DFT results

Crystal, Method, Remark, Result
trigonal BaSb2O6(10-11)/orthorhombic AlGaN2(010) [wurtzite (10-10)] interface, r2SCAN+rVV10, -, work of separation W_sep 1.87 J/m²; shortest interatomic distance across the interface 1.91 angstrom; interfacial dipole energy 0.05 eV
"film of largely disordered CaZr on HfO2, interfacial oxygen 2 nm⁻²", r2SCAN with HSE06 band edges, a learned potential made the glass; doubtful, φ_Bp 4.61 eV
Pmc21 ScAlN2(110) on Im-3m Mo(110), r2SCAN+rVV10, an idealized interface; this method failed its lab check, reciprocal of the frozen-ion interface capacitance per unit area -1.6 m²/F; clamped-ion EOT penalty -0.6 angstrom
ML h-BN in contact with TiC(100), r2SCAN+rVV10, -, rigid work of separation 0.422 J/m²; monolayer–substrate separation 3.286 angstrom; work function Φ of the contact 4.588 eV; E_vac(with sheet) − E_vac(without sheet) -0.488 eV
Pd(111) on a fluorite-type NiSi2(110) substrate, r2SCAN+rVV10, this method failed its lab check, work of separation W_sep 4.00 J/m²; adhesion work (no more than twice the surface energy of the metal) 3.78 J/m²; contact angle 0 °
Fm-3m Co(111) on I-42d CuBS2(103), r2SCAN+rVV10, -, shortest interatomic distance across the interface 2.17 angstrom; interfacial dipole energy 0.56 eV
crystalline TiN on amorphous HfO2 with 7 O/nm² between them, r2SCAN with HSE06 band edges, a learned potential made the glass; doubtful, φ_Bp 2.426 eV
film of crystalline TaVN2 on HfSiO4, DFT (r2SCAN), a learned potential made the glass, workfunction of the detached gate metal 2.961 eV; unrelaxed work of adhesion 1.503 J/m²